Within PBEsol, a (110)-oriented surface of PdAuIn2 (P4/mmm, tetragonal) (film 9.4 angstroms in thickness) (remark: doubtful: the k-mesh, or the interpolation on it, may be too coarse) is found to have a work function of 4.46 eV. A (100)-oriented surface of ordered InAs0.5Sb0.5 (C2/m, monoclinic) (film 13.5 angstroms in thickness) was studied in PBEsol, where its work function equals 4.24 eV. A (100)-oriented surface of CaMgIn (P4/nmm, tetragonal) (film 13.4 angstroms in thickness) was studied in PBEsol, where its work function equals 3.30 eV. Within HISS, a sheet of MnSbTe (P3m1, trigonal) (N = 3 layers) (remark: doubtful: this k-mesh is coarse for a metal) is found to have a work function of 5.46 eV. Within r2SCAN, a (010)-oriented surface of Mg5Rh6Si (Cmmm, orthorhombic) (film 19.3 angstroms in thickness) is found to have a work function of 4.16 eV. The (010) surface of LaCo2Ga5 (Immm) (13.7 Å film) was studied in r2SCAN, where its work function equals 4.09 eV. A (10-10)-oriented surface of MgCuSb (P63mc, hexagonal) (film 11.2 angstroms in thickness) was studied in MS0 (remark: doubtful), where its work function equals 4.35 eV. Within HSE12, the (001) surface of Au5Zn2 (C2/c) (7.3 Å film) is found to have a work function of 4.89 eV. A (110)-oriented surface of Fe2Ir (C2/m, monoclinic) (film 10.5 angstroms in thickness) was studied in LDA, where its work function equals 4.30 eV. Within WC, a (100)-oriented surface of SrPt2GaAl (I-4m2, tetragonal) (film 6.3 angstroms in thickness) is found to have a work function of 3.39 eV. A (110) film of CrMnAl2 (approximately 10 Å thick, with Cd on the outermost Al sites) was studied in HISS, where its work function equals 4.49 eV. Within PBEsol, a (100)-oriented surface of HfZrTa2Si2 (I4mm, tetragonal) (film 7.6 angstroms in thickness) is found to have a work function of 4.20 eV. Within PBEsol, a (110) film of LaSc2Al3 (thickness: approx. 12 Å, indexing: ordered cell, substitution: In for outermost Al) is found to have a work function of 3.63 eV. Within HSE06, the (101) surface of SrMnSb2 (P4/nmm) (12.2 Å film) (remark: not the ground state; doubtful) is found to have a work function of 4.33 eV. A (001)-oriented surface of ZrIn2 (I41/amd, tetragonal) (film 6.8 angstroms in thickness) was studied in LDA, where its work function equals 4.25 eV. A (100)-oriented surface of Ti4N3 (I4/mmm, tetragonal) (film 6.3 angstroms in thickness) was studied in HISS, where its work function equals 2.67 eV. A (110) film of AuCu2Zn (t_film ≈ 9 Å, surface ∥ parent {101}_tet, Hg replacing the outermost Au) was studied in r2SCAN (remark: doubtful), where its work function equals 4.66 eV. A (110) film of MnNi3Ga (about 8 Å thick (on the ordered crystal's own axes), with Pd for the outermost Ni) was studied in r2SCAN (remark: doubtful: this method may have relaxed the cell to another structure than the given one), where its work function equals 4.43 eV. A (010)-oriented surface of TaVWSi6 (Fmm2, orthorhombic) (film 15.8 angstroms in thickness) was studied in WC, where its work function equals 4.22 eV. A (001)-oriented surface of EuGa (C2/m, monoclinic) (film 15.7 angstroms in thickness) was studied in PBEsol, where its work function equals 2.84 eV. The (0001) surface of CaAu3Zn3 (P63/m) (6.3 Å film) was studied in PBEsol, where its work function equals 3.50 eV. Within r2SCAN, a (100)-oriented surface of CaLa2Pt2 (P4/mbm, tetragonal) (film 11.9 angstroms in thickness) is found to have a work function of 2.76 eV. The (10-10) surface of ZrPtSi (P-62m) (15.1 Å film) was studied in N12, where its work function equals 4.22 eV. A (100)-oriented surface of Ti4CrGa3 (I4/mmm, tetragonal) (film 6.4 angstroms in thickness) was studied in r2SCAN, where its work function equals 4.52 eV.